Computed values

## Cr2MgSrO8 (space group I-4m2)
CAM-B3LYP+SOC results
remark: without LO-TO splitting
highest Γ-point phonon frequency: 1013 cm-1

## Si5Sn (space group Cmmm)
DFT (PBEsol) results
remark: without LO-TO splitting
highest Γ-point phonon frequency: 338 cm-1

## AuCo7 (space group Fm-3m)
EAM (force field) results
remark: without LO-TO splitting
highest Γ-point phonon frequency: 282 cm-1

## Mo6AlNb (space group P4/mmm)
PET-OMat-S (machine-learned potential) results
remark: without LO-TO splitting
highest Γ-point phonon frequency: 316 cm-1

## NiCo4 (space group Immm)
EAM (force field) results
remark: without LO-TO splitting
highest Γ-point phonon frequency: 321 cm-1

## Ni3Fe4Mn (space group Pmm2)
MEAM (force field) results
remark: without LO-TO splitting
highest Γ-point phonon frequency: 270 cm-1

## Cu7Co5 (space group Cmmm)
SevenNet-l3i5 (machine-learned potential) results
remark: without LO-TO splitting
highest Γ-point phonon frequency: 292 cm-1

## AlGaPAs (space group Pmm2), -3% biaxial strain in the (001) plane, other dimensions held
DFT (PBEsol) results
remark: without LO-TO splitting
highest Γ-point phonon frequency: 456 cm-1